Computed values

formula	space group	method	result
ordered Hf0.5Zr0.5CuGa	No. 187	r²SCAN	interband imaginary permittivity ε″ at 0.5 eV 29; interband imaginary permittivity ε″ at 0.75 eV 37; interband imaginary permittivity ε″ at 1 eV 21; interband imaginary permittivity ε″ at 1.25 eV 28; interband imaginary permittivity ε″ at 1.5 eV 35; interband imaginary permittivity ε″ at 2 eV 18
FeCoRh2	P4/mmm	r²SCAN	⟨ε2^inter⟩ (800–2500 nm) 38
Ba2CeSnO6	Fm-3m	r²SCAN	maximum oxygen nuclear quadrupole resonance (NQR) frequency 0.721 MHz
Hg(NH2)Cl	No. 51	r2SCAN+rVV10 shifted to the HSE06 gap	refractive index in the long-wavelength limit 1.90; high-frequency relative permittivity 3.61; real refractive index (589 nm) 1.94; birefringence in the long-wavelength limit 0.100; birefringence at a wavelength of 589 nm 0.112; νd 32
NiPt3B2	No. 6	r²SCAN	unscreened free-electron (Drude) plasma energy 5.24 eV; smallest eigenvalue of the unscreened plasma frequency tensor 4.43 eV; lowest bulk plasmon energy 23.05 eV; fraction of incident sunlight absorbed by an opaque specimen 47 %; visible transmittance T_vis at a film thickness of 10 nm 28 %; spectral width of the hyperbolic regime 0.00 eV
CeMnSi2	Cmcm	r²SCAN	ΔEf -0.65 eV per atom
NbWMo3	No. 12	r²SCAN	interband imaginary permittivity ε″ at 0.5 eV 41; interband imaginary permittivity ε″ at 0.75 eV 26; interband imaginary permittivity ε″ at 1 eV 31; interband imaginary permittivity ε″ at 1.25 eV 33; interband imaginary permittivity ε″ at 1.5 eV 32; interband imaginary permittivity ε″ at 2 eV 27
BaPt3P	P4/nmm	r²SCAN	interband imaginary permittivity ε″ at 3 eV 12; interband imaginary permittivity ε″ at 5 eV 5.6